DFT results

We ran LAK on r2SCAN geometries on a Ga atom (neighbours O at 1.82, 1.84, 1.86 and 1.86 Å; nearest metal In at 2.95 Å; 3.3 Å from the defect) at an O vacancy holding one H (charge 0; as H on metal; the missing O was bonded to 2 In and 1 Ga; nearest metals Ga at 1.6 Å, In at 2.3 Å, In at 3.2 Å, Ga at 3.3 Å and In at 3.6 Å) in amorphous InGaZnO4 of low density (4.75 g/cm³) (remark: a learned potential made the glass; this form is never the stable one in HSE06) and found that its integrated s spin density within the atom's PAW sphere is 0.004 electrons, its atomic p spin population (PAW sphere) is 0.006 electrons and its net spin of d character in the atom's projector augmented-wave sphere is 0.002 electrons.